DFT results

Compound; Symmetry; Case; Method; Remark; Result; expt.
Ca3Al2As4; C2/c, monoclinic; -1.2% biaxial strain in the (010) plane; DFT (PBEsol); without LO-TO splitting; highest phonon wavenumber at q = 0 (without LO–TO splitting) 369 cm⁻¹; -
Ag3NbSe2Te2; Cmm2, orthorhombic; -; DFT (r2SCAN); without LO-TO splitting; highest phonon wavenumber at q = 0 (without LO–TO splitting) 285 cm⁻¹; -
Sn3Ge4C; P3m1, trigonal; +1% uniaxial strain along [0001]; HSE03; -; volume per atom 24 Å3/atom; -
Rh2In2Sn; P-3m1, trigonal; -; MS-PBEl; -; E_f -0.5 eV atom⁻¹; -
TaMoCN; Pmm2, orthorhombic; -; PET-OMat-S (machine-learned potential); -; volume per atom 11 Å3/atom; -
B3PAsSb; P3m1, trigonal; at 4 GPa; DFT (r2SCAN); -; "length of lattice vector a 3.409 Å; cell length c 8.383 Å; D_calc 5.120 g/cm3; mean nearest-neighbour (NN) spacing 2.030 Å; smallest first-neighbour distance of boron 1.911 Å; maximum first-shell bond length around boron 2.259 Å"; -
NbNi3Al4; Pm; -; hybrid DFT (HSE06); -; E_f -0.5 eV atom⁻¹; -
Cs2RbBr3F6; C2/m, monoclinic; -; hybrid DFT (HSE06); -; volume per atom 31 Å3/atom; -
In2GaAlSb4; Pm, monoclinic; -; DFT-LDA; -; volume per atom 31 Å3/atom; -
Al4CO4; Cmc21; +2% uniaxial strain along [010], other dimensions held; hybrid DFT (HSE06); -; computed lowest direct bandgap 5.252 eV; -
barium oxide; P63mc, hexagonal; -; DFT (r2SCAN); -; "length of lattice vector a 4.469 Å; cell length c 11.29 Å; D_calc 5.218 g/cm3; mean nearest-neighbour (NN) spacing 2.562 Å"; BaO (rock salt, Fm-3m): density 5.992 g/cm³ (298 K, X-ray density)
gamma-magnesium orthosilicate; -; -3.6% biaxial strain in the (001) plane; r²SCAN+D3(BJ); -; static relative permittivity 7; unstrained Mg2SiO4 (forsterite, Pnma): static permittivity 6.2 (at 1 MHz)